Calculated properties

1. low-density non-crystalline InGaZnO4 (mass density 5.53 g/cm³), Zn atom (with a share of the trapped electrons; neighbours O at 1.90 and 1.94 Å; nearest metal In at 2.61 Å; 2.83 Å from the defect) at an O vacancy holding one H (charge -1; as H on metal; the missing O was bonded to 1 Ga and 2 Zn; nearest metals Ga at 1.6 Å, Zn at 2.4 Å, Zn at 2.8 Å, Zn at 3.3 Å and Ga at 3.3 Å): LAK on r2SCAN geometries (remark: such values missed their lab check; a learned potential made the glass; metals trap two of the electrons, and in HSE06 such forms are almost never as stable as charge +1) quadrupole coupling C_Q of ⁶⁷Zn 45.7 MHz, field-gradient asymmetry η 0.37